Computed values

Formula  Space group  Method  Remark  Highest phonon wavenumber at q = 0 (without LO–TO splitting) [cm^-1]
Ga2Te5  No. 12  PET-OMAD-S+D3(BJ) (machine-learned potential)  without LO-TO splitting  241